Simulation summary

With HSE, we obtain for BaPdCdGa (#160) a formation energy of -0.6 eV per atom.